With SevenNet-l3i5 (machine-learned potential), we obtain for LuGaB2O6 [#148] an elastic constant C44 of 70.88 GPa and a Poisson's ratio (Voigt–Reuss–Hill average) of 0.294.
With SevenNet-0 (machine-learned potential), we obtain for Hf2RuGe2 [#127] an elastic constant C44 of 57.04 GPa, a Poisson's ratio (Voigt–Reuss–Hill average) of 0.398, a vL (polycrystal) of 4.397 km/s, a shear sound speed (polycrystalline) of 1.813 km/s and a θD from the mean sound velocity of 236.1 K.
Calculations on Ca4PdAg [#124] with SevenNet-0 (machine-learned potential) yield an elastic constant C44 of 7.59 GPa, a Poisson's ratio (Voigt–Reuss–Hill average) of 0.339, a vL (polycrystal) of 3.451 km/s, a shear sound speed (polycrystalline) of 1.702 km/s and a θD from the mean sound velocity of 183.0 K.
With PET-OMAD-S (machine-learned potential), we obtain for VRh8 [#139] an elastic constant C44 of 201.7 GPa, a Poisson's ratio (Voigt–Reuss–Hill average) of 0.248, a vL (polycrystal) of 6.390 km/s, a shear sound speed (polycrystalline) of 3.700 km/s and a θD from the mean sound velocity of 515.4 K.
Calculations on Sn3AsTe2 [I4/mmm] with DFT (PBEsol) yield an elastic constant C44 of 9.14 GPa and a Poisson's ratio (Voigt–Reuss–Hill average) of 0.356.
Calculations on IrRh2Ni2Al5 [#123] with PET-OMat-S (machine-learned potential) yield an elastic constant C44 of 113.2 GPa, a Poisson's ratio (Voigt–Reuss–Hill average) of 0.306, a vL (polycrystal) of 5.920 km/s, a shear sound speed (polycrystalline) of 3.129 km/s and a θD from the mean sound velocity of 443.0 K.
Calculations on Co2ZnSi [#65] with SevenNet-0 (machine-learned potential) yield an elastic constant C44 of 102.8 GPa, a Poisson's ratio (Voigt–Reuss–Hill average) of 0.370, a vL (polycrystal) of 6.415 km/s, a shear sound speed (polycrystalline) of 2.911 km/s and a θD from the mean sound velocity of 434.5 K.
Calculations on Rb2PdH4 [P42/mnm] with DFT (PBEsol) yield an elastic constant C44 of 5.61 GPa, a Poisson's ratio (Voigt–Reuss–Hill average) of 0.304, a vL (polycrystal) of 2.684 km/s, a shear sound speed (polycrystalline) of 1.425 km/s and a θD from the mean sound velocity of 173.8 K.